DFT results

Mg3Cu3S4Te2 (P3m1) was studied in DFT-PBEsol, where its calculated bandgap energy equals 0.00 eV.
Within r2SCAN+D3(BJ), ordered Mg₀.₅Hg₀.₅S (R3̄m, rhombohedral) is found to have an average volume per atom of 23.6 Å³ per atom.
Mg₂CdZnTe₄ (Pmm2, orthorhombic) was studied in PET-MAD-S 1.6 (machine-learned potential), where its ΔH_f equals -0.83 eV atom⁻¹.
SnCdSeTe (P63mc) was studied in rVV10, where its elastic stiffness c13 equals 11.74 GPa, its elastic stiffness c33 equals 37.88 GPa, its elastic stiffness c44 equals 3.70 GPa and its Poisson's ratio ν_H in the Hill approximation equals 0.342.
Within optB86b-vdW, Ti₂Ta₂C₃ (C2/m, monoclinic) is found to have an electronic DOS in a window of about ±0.2 eV centered on the Fermi energy of 0.330 states/eV per atom.
Sr₂AlO₃H (I4mm, tetragonal) was studied in DFT (r2SCAN), where its average volume per atom equals 12.9 Å³ per atom.
Within PET-OMAD-S (machine-learned potential), Cs₂PbBr₃I (I4mm, tetragonal) is found to have a ΔH_f of -1.48 eV atom⁻¹.
Within rev-vdW-DF2, GaAlSeS (P3m1) is found to have an elastic stiffness c13 of 11.62 GPa, an elastic stiffness c33 of 30.57 GPa, an elastic stiffness c44 of 8.15 GPa and a Poisson's ratio ν_H in the Hill approximation of 0.259.